Simulation summary

formula; case; theory; remark; result
fcc Cu(100) with one adsorbed Cu atom per cell; surface unit cell of area 102 Å²; r²SCAN + Boltzmann transport; this method missed its lab check; "diffuse scattering fraction 1 - p (0 for specular scattering) 0.149; (ρ − ρ_bulk)·d per surface of a thick film 1.70 μΩ cm nm; diffuse scattering cross section per defect 14.6 Å²; increase in ρt over the clean surface, normalized to 1 defect per nm² 1.67 μΩ cm nm"
bcc Mo(100) roughened by 0.5 monolayer of its own atoms on random lattice sites and then with 3.8 Cl atoms per nm², deposited at random and annealed; arithmetic mean, n = 2 samples, simulation cell 159 Å² in area; r²SCAN + Boltzmann transport; "this method missed its lab check; the bare face reconstructs in this cell"; "diffuse scattering fraction 1 - p (0 for specular scattering) 0.828; (ρ − ρ_bulk)·d per surface of a thick film 10.60 μΩ cm nm"
bcc Mo(211) capped with a thin melt-quenched Si3N4 layer; areal atomic density of layer 48 nm⁻², 2 samples averaged, 146 Å² periodic surface cell; r²SCAN + Boltzmann transport; "this method missed its lab check; a learned potential made the layer"; "diffuse scattering fraction 1 - p (0 for specular scattering) 0.737; surface-scattering contribution to the resistivity–thickness product per surface, thick-film limit, averaged over current directions 8.45 μΩ cm nm; Δρ·d per surface, thick-film limit, I ∥ [1-1-1] 7.35 μΩ cm nm; Δρ·d per surface, thick-film limit, I ∥ [01-1] 9.55 μΩ cm nm"
Si-terminated C54 TiSi2(010) with 16.0 O atoms per nm², deposited at random and annealed; mean of 2 samples, cut with its top layer 0.72 Å above the next (Ti) layer, 163 Å² surface cell, with a the shortest axis and c the longest; LAK + Boltzmann transport; "the same calculation in r2SCAN missed its lab check on pure metals; the bare face reconstructs in this cell"; "diffuse scattering fraction 1 - p (0 for specular scattering) 0.788; surface-scattering contribution to the resistivity–thickness product per surface, thick-film limit, averaged over current directions 15.26 μΩ cm nm; Δρ·d per surface, thick-film limit, I ∥ [100] 14.68 μΩ cm nm; Δρ·d per surface, thick-film limit, I ∥ [001] 15.86 μΩ cm nm"
Si-terminated MnP-type NiSi(001) under a thin melt-quenched Al2O3 layer; layer of 49 atoms per nm², mean of 2 samples, cut with its top layer 0.59 Å above the next (Ni) layer, 103 Å² surface cell; PBEsol + Boltzmann transport; "the same calculation in r2SCAN missed its lab check on pure metals; a learned potential made the layer; the bare face reconstructs in this cell"; "diffuse scattering fraction 1 - p (0 for specular scattering) 0.723; surface-scattering contribution to the resistivity–thickness product per surface, thick-film limit, averaged over current directions 12.54 μΩ cm nm; Δρ·d per surface, thick-film limit, I ∥ [010] 18.58 μΩ cm nm; Δρ·d per surface, thick-film limit, I ∥ [100] 6.45 μΩ cm nm"
Si-terminated fluorite CoSi2(111) with one adsorbed C atom per cell; cut with its top layer 0.77 Å above the next (Co) layer, 147 Å² surface cell; r²SCAN + Boltzmann transport; this method missed its lab check on pure metals; "diffuse scattering fraction 1 - p (0 for specular scattering) 0.533; (ρ − ρ_bulk)·d per surface of a thick film 10.07 μΩ cm nm; diffuse scattering cross section per defect 32.3 Å²; increase in ρt over the clean surface, normalized to 1 defect per nm² 6.09 μΩ cm nm"
fcc Ir(100) slab with one Ta adsorbate atom per surface supercell; surface unit cell of area 118 Å²; PBEsol + Boltzmann transport; the same calculation in r2SCAN missed its lab check; "diffuse scattering fraction 1 - p (0 for specular scattering) 0.447; (ρ − ρ_bulk)·d per surface of a thick film 3.29 μΩ cm nm; diffuse scattering cross section per defect 21.8 Å²; increase in ρt over the clean surface, normalized to 1 defect per nm² 1.60 μΩ cm nm"
Si-terminated fluorite NiSi2(111) with one surface Si vacancy per cell; cut leaving the top layer 0.78 Å over a (Ni) layer, lateral cell area 151 Å²; PBEsol + Boltzmann transport; the same calculation in r2SCAN missed its lab check on pure metals; "diffuse scattering fraction 1 - p (0 for specular scattering) 0.581; (ρ − ρ_bulk)·d per surface of a thick film 16.45 μΩ cm nm; diffuse scattering cross section per defect 12.5 Å²; increase in ρt over the clean surface, normalized to 1 defect per nm² 3.55 μΩ cm nm"